First-principles data

- Rb2CdSnCl6 (R-3): DFT (PBEsol) electron effective mass 0.38 m_e